Calculated properties

Task: estimate the r²SCAN+rVV10 result for the reaction B-C + H2 → B-H + H-C of one molecule with one B-C bond in amorphous SiBCN with 8% H (modelled as Si28B24N54C8H10) (at one 1.72 Å bond picked for a low transition state, with the attacked B bonded to 1 N and 2 C, and the leaving C to 4 B at angles of 87°, 109° and 119° to the bond, in the product) (remark: the glass is a bond-switching model).
Answer: separation between the B under attack and the departing C 2.85 angstrom, B–H distance (attacked atom to the molecule's attacking atom) 1.19 angstrom, interatomic distance between the reacting molecule's attacking H and the migrating H 2.09 angstrom and distance between the leaving C and the transferred H 1.11 angstrom

Q: What does DFT (PBEsol) give for the band of the Si-H stretch of SiH bonded to three Si (one mode per cell) at the reacting site after the step SiH4(g) → SiH3* + H* (at two bonded surface atoms (bare Si and bare Si)) on otherwise H-covered Si(110) (1.3 nm² cell) (remark: the product may have lower forms)?
A: The harmonic vibrational wavenumber ν̃ is 2077 1/cm.

Q: What does r²SCAN+rVV10 give for the reaction MoOCl4 → MoOCl3* + Cl* on bare amorphous Al2O3 (1.11 nm² cell) (remark: one patch of a glass that a learned potential made)?
A: The dTS(Mo–Cl) of the bond cleaved in the reaction is 2.52 angstrom, the lower bound on the saddle-point imaginary frequency is 185 1/cm and the ZPE correction to the transition-state energy, relative to the separated reactants is 0.00 eV.

Q: What does scalar-relativistic r²SCAN give for an isolated pair of neutral He and Li atoms (lowest electronic state found, spin-unrestricted)?
A: The total spin squared ⟨S²⟩ at an interatomic distance of 1.2 Å is 0.75, the total spin squared ⟨S²⟩ at an interatomic distance of 1.3 Å is 0.75, the total spin squared ⟨S²⟩ at an interatomic distance of 1.4 Å is 0.75, the total spin squared ⟨S²⟩ at an interatomic distance of 1.5 Å is 0.75, the total spin squared ⟨S²⟩ at an interatomic distance of 1.6 Å is 0.75 and the total spin squared ⟨S²⟩ at an interatomic distance of 1.8 Å is 0.75.

Q: What does ωB97M-V//r²SCAN+rVV10 give for the reaction Sc(Me2amd)2* + F* → Sc vacancy + ScF(Me2amd)2(g) (Me2amd = N,N'-dimethylacetamidinate) at a top Sc atom (originally bonded to 5 F) on ScF3(100) at its fivefold site (1.62 nm² cell) (remark: not checked against measurements; a state may be metastable; crowded by its periodic images; the vacancy's form may be peculiar to r2SCAN+rVV10)?
A: The E_des(etch product) is 4.72 eV.

Task: estimate the transition-state theory on r²SCAN+rVV10 result for the reaction In-O + H2O → In-OH + H-O of one molecule with one In-O bond in amorphous phase of In₂O₃ (at one 2.23 Å bond picked as typical, with the attacked In bonded to 6 O, and the leaving O to 4 In at angles of 101°, 103° and 114° to the bond) (remark: not checked against measurements; a learned potential made the glass; other bonds change too; the search is unsure in glasses with a metal; rough, as the saddle's unstable mode wasn't resolved; includes a lasting rearrangement of the glass; no tunnelling or back reaction).
Answer: lg r at 400 °C (reaction frequency r per bond in s⁻¹, gas uptake equilibrated at 1 bar) -5.9 and lg r at 900 °C (reaction frequency r per bond in s⁻¹, gas uptake equilibrated at 1 bar) -1.6

Task: estimate the optB86b-vdW result for a 5-layer stack of MoS2 in AbA CaC BcB CbC BaB stacking (sites lettered from the bottom, anions in capitals) (remark: not checked against measurements).
Answer: V_2 − V_1 (mean electrostatic potential at each layer's atoms, layers numbered from the bottom) 66.7 mV, V_3 − V_2 (mean electrostatic potential at each layer's atoms, layers numbered from the bottom) 58.1 mV, V_4 − V_3 (mean electrostatic potential at each layer's atoms, layers numbered from the bottom) -0.1 mV and V_5 − V_4 (mean electrostatic potential at each layer's atoms, layers numbered from the bottom) -65.2 mV

Task: estimate the RPBE on rescaled PBEsol geometries result for a free-standing 0.73 nm diameter [100] nanowire of Co (space group Fm-3m) (14 atoms per repeat) (remark: this method missed its lab check on elements' work functions).
Answer: work function Φ 3.93 eV